Calculated properties

crystal, symmetry, case, theory, remark, result
Nb₂Ru₃Al(110) surface, "P4/mmm, no. 123", 4.4 Å film, HSE06, -, density of states within about 0.2 eV of the Fermi level 0.609 states/eV per atom
PtNi₃O₆, "R3, no. 146", "Co replacing Ni (Co_Ni) (site 3 of 3), 1 in 12", r²SCAN+rVV10, -, substitution energy -0.05 eV
Mn₅ZnGa₂(100) surface, "I4/mmm, no. 139", 5.6 Å film, r2SCAN, doubtful, work function 4.14 eV
Co2AlSi2, P-3m1, "Ti substituting for Al, 1 in 6", LDA, -, density of states within about 0.4 eV of the Fermi level 0.324 states/eV per atom
Y₆AlSb₂, "P-62m, no. 189", -, r2SCAN, -, volume 28.5 Å³/atom
RuAl2, Fddd, "(001) surface, 4.4 Å film", HSE06, doubtful: it includes the strain energy of another functional's geometry, surface energy 2.14 J/m2
AgIn₅, -, "(110) surface slab, about 9 Å thick", HSE06, -, work function 4.01 eV
Ta₃GaC, "Cmcm, no. 63", -, PBEsol, -, density of states within about 0.4 eV of the Fermi level 0.380 states/eV per atom